First-principles data

When Pb5CdSe3Te3 (space group P3m1, #156) is calculated with PET-MAD-S 1.6 (machine-learned potential), the elastic constant C44 is 27.69 GPa, the Poisson's ratio (Hill average) is 0.336, the longitudinal speed of sound in a polycrystal is 2.905 km/s, the transverse speed of sound in a polycrystal is 1.444 km/s and the elastic Debye temperature is 153.6 K.
We ran MACE-MPA-0 (machine-learned potential) on BaPd2P2 (space group I4/mmm, #139) and found that its elastic constant C44 is 25.56 GPa, its Poisson's ratio (Hill average) is 0.320, its longitudinal speed of sound in a polycrystal is 3.891 km/s, its transverse speed of sound in a polycrystal is 2.002 km/s and its elastic Debye temperature is 240.2 K.
When CoNiGe2Si2 (space group R-3m) is calculated with SevenNet-0 (machine-learned potential), the elastic constant C44 is 19.25 GPa, the Poisson's ratio (Hill average) is 0.427, the longitudinal speed of sound in a polycrystal is 5.075 km/s, the transverse speed of sound in a polycrystal is 1.813 km/s and the elastic Debye temperature is 253.3 K.
When Nb2MoZn (space group P4/mmm, #123) is calculated with MACE-MPA-0 (machine-learned potential), the elastic constant C44 is 53.86 GPa, the Poisson's ratio (Hill average) is 0.335, the longitudinal speed of sound in a polycrystal is 5.408 km/s, the transverse speed of sound in a polycrystal is 2.695 km/s and the elastic Debye temperature is 353.4 K.
When CsScO2 (space group R-3m, #166) is calculated with PET-MAD-S 1.6 (machine-learned potential), the elastic constant C44 is 35.62 GPa, the Poisson's ratio (Hill average) is 0.249, the longitudinal speed of sound in a polycrystal is 5.727 km/s, the transverse speed of sound in a polycrystal is 3.311 km/s and the elastic Debye temperature is 432.7 K.
When CsAgTe (space group P-6m2, #187) is calculated with PET-MAD-S 1.6 (machine-learned potential), the elastic constant C44 is 10.68 GPa, the Poisson's ratio (Hill average) is 0.268, the longitudinal speed of sound in a polycrystal is 2.907 km/s, the transverse speed of sound in a polycrystal is 1.638 km/s and the elastic Debye temperature is 161.7 K.
When Pt3Ag2Cu (space group P-3m1, #164) is calculated with PET-OMAD-S (machine-learned potential), the elastic constant C44 is 33.72 GPa, the Poisson's ratio (Hill average) is 0.356, the longitudinal speed of sound in a polycrystal is 4.074 km/s, the transverse speed of sound in a polycrystal is 1.925 km/s and the elastic Debye temperature is 262.1 K.
When Pb4C3Ge (space group I-42m, #121) is calculated with PET-MAD-S 1.6 (machine-learned potential), the elastic constant C44 is 47.42 GPa, the Poisson's ratio (Hill average) is 0.275, the longitudinal speed of sound in a polycrystal is 3.618 km/s, the transverse speed of sound in a polycrystal is 2.014 km/s and the elastic Debye temperature is 239.2 K.
We ran PET-OMat-S (machine-learned potential) on ordered Sn0.5Ge0.25Si0.25 (space group P3m1, #156) and found that its elastic constant C44 is 21.87 GPa, its Poisson's ratio (Hill average) is 0.268, its Vickers hardness (empirical estimate) is 3.914 GPa, its longitudinal speed of sound in a polycrystal is 4.110 km/s, its transverse speed of sound in a polycrystal is 2.312 km/s and its elastic Debye temperature is 249.4 K.
When Cd6S4SeTe (space group P3m1) is calculated with PET-OMat-S (machine-learned potential), the elastic constant C44 is 13.63 GPa, the Poisson's ratio (Hill average) is 0.349, the longitudinal speed of sound in a polycrystal is 3.732 km/s, the transverse speed of sound in a polycrystal is 1.797 km/s and the elastic Debye temperature is 197.3 K.
When Sr2Cu2GeSi (space group P4mm) is calculated with PET-OMat-S (machine-learned potential), the elastic constant C44 is 30.09 GPa, the Poisson's ratio (Hill average) is 0.234, the longitudinal speed of sound in a polycrystal is 4.096 km/s, the transverse speed of sound in a polycrystal is 2.413 km/s and the elastic Debye temperature is 282.4 K.
When In4BiSb2Se (space group I-42m, #121) is calculated with SevenNet-0 (machine-learned potential), the elastic constant C44 is 8.61 GPa, the highest zone-centre vibration of the computed cell is 147.1 cm⁻¹, the energy of mixing from In4Sb3Se and In4Bi3Se in the I-42m structure is 3.274 meV/atom, the Poisson's ratio (Hill average) is 0.382, the longitudinal speed of sound in a polycrystal is 2.825 km/s and the transverse speed of sound in a polycrystal is 1.236 km/s.
We ran SevenNet-l3i5+D3(BJ) (machine-learned potential) on Ca2OsO6 (space group P-3, #147) and found that its elastic constant C44 is 12.65 GPa and its Poisson's ratio (Hill average) is 0.354.
We ran PET-OMat-S (machine-learned potential) on Ti2Au2Cu2InAl (space group P-4m2) and found that its elastic constant C44 is 65.82 GPa, its Poisson's ratio (Hill average) is 0.382, its longitudinal speed of sound in a polycrystal is 4.148 km/s, its transverse speed of sound in a polycrystal is 1.813 km/s and its elastic Debye temperature is 241.1 K.
We ran MACE-MPA-0 (machine-learned potential) on LaPdZn2Si (space group I4mm, #107) and found that its elastic constant C44 is 38.13 GPa, its Poisson's ratio (Hill average) is 0.333, its longitudinal speed of sound in a polycrystal is 4.119 km/s, its transverse speed of sound in a polycrystal is 2.060 km/s and its elastic Debye temperature is 257.0 K.
When Ti3VCN3 (space group P4mm, #99) is calculated with PET-MAD-S 1.6 (machine-learned potential), the elastic constant C44 is 121.7 GPa, the Poisson's ratio (Hill average) is 0.249, the longitudinal speed of sound in a polycrystal is 9.219 km/s, the transverse speed of sound in a polycrystal is 5.327 km/s and the elastic Debye temperature is 831.4 K.
When Ba2Mg3Ag (space group R-3m, #166) is calculated with SevenNet-l3i5 (machine-learned potential), the elastic constant C44 is 11.27 GPa, the Poisson's ratio (Hill average) is 0.307, the longitudinal speed of sound in a polycrystal is 3.055 km/s, the transverse speed of sound in a polycrystal is 1.613 km/s and the elastic Debye temperature is 169.6 K.
We ran PET-OMat-S (machine-learned potential) on LiCu2SbS4 (space group I-4, #82) and found that its elastic constant C44 is 31.56 GPa, its Poisson's ratio (Hill average) is 0.312, its longitudinal speed of sound in a polycrystal is 4.614 km/s, its transverse speed of sound in a polycrystal is 2.413 km/s and its elastic Debye temperature is 294.3 K.
We ran PBEsol on MgZrIrTl (space group F-43m, #216) and found that its elastic constant C44 is 79.36 GPa and its Poisson's ratio (Hill average) is 0.384.
When Pt2AuIn (space group P4/mmm) is calculated with MACE-MPA-0 (machine-learned potential), the elastic constant C44 is 54.54 GPa, the Poisson's ratio (Hill average) is 0.375, the longitudinal speed of sound in a polycrystal is 3.693 km/s, the transverse speed of sound in a polycrystal is 1.651 km/s and the elastic Debye temperature is 214.8 K.
When YSc2Au3 (space group P4/mmm, #123) is calculated with PET-OMat-S (machine-learned potential), the elastic constant C44 is 35.65 GPa, the Poisson's ratio (Hill average) is 0.376, the longitudinal speed of sound in a polycrystal is 3.547 km/s, the transverse speed of sound in a polycrystal is 1.582 km/s and the elastic Debye temperature is 193.0 K.
We ran HSE06 on Ti3Co2Ir3 (space group P-62m, #189) and found that its elastic constant C44 is 63.18 GPa, its Poisson's ratio (Hill average) is 0.353, its longitudinal speed of sound in a polycrystal is 5.312 km/s, its transverse speed of sound in a polycrystal is 2.531 km/s and its elastic Debye temperature is 355.9 K.
When LiHfRhPb (space group F-43m) is calculated with PBEsol, the elastic constant C44 is 80.54 GPa, the Poisson's ratio (Hill average) is 0.303, the longitudinal speed of sound in a polycrystal is 4.139 km/s, the transverse speed of sound in a polycrystal is 2.200 km/s and the elastic Debye temperature is 285.7 K.
We ran SevenNet-l3i5 (machine-learned potential) on Nb4B2SnAs (space group P-6m2, #187) and found that its elastic constant C44 is 71.33 GPa, its Poisson's ratio (Hill average) is 0.326, its longitudinal speed of sound in a polycrystal is 5.276 km/s, its transverse speed of sound in a polycrystal is 2.679 km/s and its elastic Debye temperature is 356.2 K.
When Sc2Sn (space group P63/mmc, #194) is calculated with SevenNet-l3i5 (machine-learned potential), the elastic constant C44 is 15.41 GPa, the Poisson's ratio (Hill average) is 0.356, the longitudinal speed of sound in a polycrystal is 4.265 km/s, the transverse speed of sound in a polycrystal is 2.018 km/s and the elastic Debye temperature is 238.1 K.
When Zn3GaAl (space group P63mc, #186) is calculated with PET-OMat-S (machine-learned potential), the elastic constant C44 is 10.13 GPa, the Poisson's ratio (Hill average) is 0.425, the longitudinal speed of sound in a polycrystal is 3.542 km/s, the transverse speed of sound in a polycrystal is 1.276 km/s and the elastic Debye temperature is 170.7 K.
We ran MACE-MPA-0 (machine-learned potential) on SrCuRuGe2 (space group I-4m2, #119) and found that its elastic constant C44 is 44.80 GPa, its Poisson's ratio (Hill average) is 0.273, its longitudinal speed of sound in a polycrystal is 4.035 km/s, its transverse speed of sound in a polycrystal is 2.256 km/s and its elastic Debye temperature is 278.7 K.
When ScHfN (space group P3m1, #156) is calculated with PET-OMAD-S (machine-learned potential), the elastic constant C44 is 66.19 GPa and the Poisson's ratio (Hill average) is 0.246.
When Mg2PtAg (space group Fm-3m, #225) is calculated with r2SCAN, the elastic constant C44 is 65.19 GPa, the Poisson's ratio (Hill average) is 0.338, the longitudinal speed of sound in a polycrystal is 4.120 km/s, the transverse speed of sound in a polycrystal is 2.037 km/s and the elastic Debye temperature is 267.2 K.
We ran PBEsol on CoPtGe (space group F-43m, #216) and found that its elastic constant C44 is 48.29 GPa, its Poisson's ratio (Hill average) is 0.370, its longitudinal speed of sound in a polycrystal is 4.691 km/s, its transverse speed of sound in a polycrystal is 2.133 km/s and its elastic Debye temperature is 293.1 K.
When NiInGe (space group F-43m) is calculated with optPBE-vdW, the elastic constant C44 is 21.12 GPa, the Drude plasma energy (mean over directions) is 6.394 eV, the resistivity times mean free path, ρλ (mean over directions) is 11.12 10⁻¹⁶ Ω m², the Poisson's ratio (Hill average) is 0.358, the longitudinal speed of sound in a polycrystal is 3.994 km/s and the transverse speed of sound in a polycrystal is 1.877 km/s.
We ran PET-OMat-S (machine-learned potential) on NbRhNi (space group P63/mmc) and found that its elastic constant C44 is 47.02 GPa, its Poisson's ratio (Hill average) is 0.379, its longitudinal speed of sound in a polycrystal is 5.476 km/s, its transverse speed of sound in a polycrystal is 2.416 km/s and its elastic Debye temperature is 334.8 K.